{"formula": "the reactant complex of the gas-phase oxidative addition Co(CO)2(NO) + HBr → CoHBr(CO)2(NO)", "case": "singlet", "xc": "PBE0-D3(BJ)//ωB97X-D3(BJ)", "remark": "not checked against measurements; spin-contaminated", "enthalpy at 298 K relative to the separated reactants [kJ/mol]": -38.7}
{"formula": "post-reaction complex of the gas-phase protolysis Al(N(CH3)2)3 + PH3 → Al(N(CH3)2)2(PH2) + HN(CH3)2", "case": "2S+1 = 1", "xc": "PBE0-D3(BJ)//ωB97X-D3(BJ)", "remark": "not checked against measurements", "enthalpy at 298 K relative to the separated reactants [kJ/mol]": -81.7}